- BeMgGe2P4 [I-4], on the lattice of MgBeSi2P4: PET-OMat-S (machine-learned potential) elastic stiffness coefficient c44 54.22 GPa, Poisson's ratio (Voigt–Reuss–Hill average) 0.298, vL (polycrystal) 6.628 km/s, transverse sound velocity vt of the polycrystalline aggregate 3.554 km/s, Debye temperature from elastic constants 442.8 K
- ScHgCsCl6 [P312]: PET-OMat-S (machine-learned potential) elastic stiffness coefficient c44 4.52 GPa, Poisson's ratio (Voigt–Reuss–Hill average) 0.379, vL (polycrystal) 2.496 km/s, transverse sound velocity vt of the polycrystalline aggregate 1.102 km/s, Debye temperature from elastic constants 113.0 K
- Hg3STe2 [P3m1]: PET-OMAD-S (machine-learned potential) elastic stiffness coefficient c44 10.22 GPa, Poisson's ratio (Voigt–Reuss–Hill average) 0.378, vL (polycrystal) 2.757 km/s, transverse sound velocity vt of the polycrystalline aggregate 1.221 km/s, Debye temperature from elastic constants 129.9 K
- Pd2PtCd [P4/mmm]: PET-OMat-S (machine-learned potential) elastic stiffness coefficient c44 73.71 GPa, Poisson's ratio (Voigt–Reuss–Hill average) 0.378, vL (polycrystal) 3.954 km/s, transverse sound velocity vt of the polycrystalline aggregate 1.750 km/s, Debye temperature from elastic constants 231.6 K
- CuAg7 [P4/mmm]: MACE-MPA-0 (machine-learned potential) elastic stiffness coefficient c44 43.56 GPa, Poisson's ratio (Voigt–Reuss–Hill average) 0.356, vL (polycrystal) 3.526 km/s, transverse sound velocity vt of the polycrystalline aggregate 1.668 km/s, Debye temperature from elastic constants 216.2 K
- Ba2PbScTi2O9 [P-3m1]: MACE-MPA-0 (machine-learned potential) elastic stiffness coefficient c44 66.30 GPa, Poisson's ratio (Voigt–Reuss–Hill average) 0.276, vL (polycrystal) 6.059 km/s, transverse sound velocity vt of the polycrystalline aggregate 3.372 km/s, Debye temperature from elastic constants 470.2 K
- LaZnAl2Ga [I4mm]: PET-OMAD-S (machine-learned potential) elastic stiffness coefficient c44 42.36 GPa, Poisson's ratio (Voigt–Reuss–Hill average) 0.277, vL (polycrystal) 4.657 km/s, transverse sound velocity vt of the polycrystalline aggregate 2.585 km/s, Debye temperature from elastic constants 319.5 K
- CuGdOSe [P4/nmm]: r2SCAN elastic stiffness coefficient c44 27.62 GPa, highest spin magnetic moment among all atomic sites 6.912 μ_B, Poisson's ratio (Voigt–Reuss–Hill average) 0.309, vL (polycrystal) 4.239 km/s, transverse sound velocity vt of the polycrystalline aggregate 2.228 km/s, Debye temperature from elastic constants 290.2 K
- SnCo4Fe8Ge3 [P-43m]: PBEsol elastic stiffness coefficient c44 133.5 GPa, highest spin magnetic moment among all atomic sites 2.705 μ_B, Poisson's ratio (Voigt–Reuss–Hill average) 0.327, vL (polycrystal) 5.978 km/s, transverse sound velocity vt of the polycrystalline aggregate 3.032 km/s, Debye temperature from elastic constants 447.3 K
- HfSeH2 [R3m]: MACE-MPA-0 (machine-learned potential) elastic stiffness coefficient c44 67.26 GPa, Poisson's ratio (Voigt–Reuss–Hill average) 0.153, vL (polycrystal) 4.489 km/s, transverse sound velocity vt of the polycrystalline aggregate 2.872 km/s, Debye temperature from elastic constants 411.9 K
- AlZn3Sr2 [P-6m2]: PET-OMAD-S (machine-learned potential) elastic stiffness coefficient c44 24.58 GPa, Poisson's ratio (Voigt–Reuss–Hill average) 0.291, vL (polycrystal) 3.651 km/s, transverse sound velocity vt of the polycrystalline aggregate 1.982 km/s, Debye temperature from elastic constants 226.2 K
- Cr2Re3 [P4/mmm]: PET-OMat-S (machine-learned potential) elastic stiffness coefficient c44 137.6 GPa, Poisson's ratio (Voigt–Reuss–Hill average) 0.341, vL (polycrystal) 5.224 km/s, transverse sound velocity vt of the polycrystalline aggregate 2.568 km/s, Debye temperature from elastic constants 358.9 K